First-principles data

MACE-MPA-0 (machine-learned potential) predicts that the monoclinic AlGa(010) surface (Cm, No. 8) (7.4-Å-thick slab) has a surface energy of 0.66 J/m2.

BLYP gives the tetragonal Ga3As2Sb(100) surface (I-4m2, No. 119) (6.3-Å-thick slab) (remark: doubtful: it includes the strain energy of another functional's geometry) a surface energy of 0.40 J/m2.

LDA predicts that the trigonal PdMnTe2(10-10) surface (P-3m1, No. 164) (14.3-Å-thick slab) (remark: doubtful: it includes the strain energy of another functional's geometry) has a surface energy of 0.67 J/m2.

r2SCAN gives the CuPt-ordered AlInP2(11-20) surface (10.1-Å-thick slab) (remark: doubtful: it includes the strain energy of another functional's geometry) a surface energy of 0.82 J/m2.

PBE predicts that the (11-20) surface of GeSiCSn (R3m) (7.5 Å film) has a surface energy of 1.04 J/m2.

PBEsol gives the (100) surface plane of matlockite (PbFCl) (10.2-Å-thick slab) a surface energy of 0.34 J/m2.

PBEsol predicts that the monoclinic TaAs2(100) surface (C2/m, No. 12) (8.1-Å-thick slab) has a surface energy of 1.70 J/m2.

Experiment gives SiO2 (phase not stated) a mean surface energy of 0.3 J/m². non-SCC DFTB (tight binding) predicts that the (110) surface plane of orthorhombic tridymite (SiO2) (C2221, No. 20) (4.3-Å-thick slab) has a surface energy of 0.71 J/m2.

r2SCAN gives the rhombohedral Nb3ZrC4(11-20) surface (R-3m, No. 166) (6.4-Å-thick slab) a surface energy of 3.23 J/m2.

PBEsol predicts that the rhombohedral CdBe3S3Se(11-20) surface (R3m, No. 160) (3.6-Å-thick slab) has a surface energy of 0.25 J/m2.

PBE gives the L11 CuNi(11-20) surface (8.8-Å-thick slab) a surface energy of 1.96 J/m2.

r2SCAN predicts that the (100) surface of Ga3As2Bi (I-4m2) (8.5 Å film) (remark: doubtful: it includes the strain energy of another functional's geometry) has a surface energy of 0.54 J/m2.

PBEsol+D3 gives the zinc-blende BP(110) surface (F-43m, No. 216) (9.6-Å-thick slab) (remark: doubtful: it includes the strain energy of another functional's geometry) a surface energy of 2.47 J/m2.

r2SCAN predicts that the orthorhombic Ta2O5(010) surface (Pmmn, No. 59) (13.0-Å-thick slab) has a surface energy of 0.80 J/m2.

PBE predicts that the tetragonal Al3CoPtIr(110) surface (P4mm, No. 99) (8.1-Å-thick slab) (remark: doubtful: it includes the strain energy of another functional's geometry) has a surface energy of 1.79 J/m2.

PBE gives the rhombohedral InSc3N4(11-20) surface (R-3m, No. 166) (8.0-Å-thick slab) (remark: doubtful: it includes the strain energy of another functional's geometry) a surface energy of 2.33 J/m2.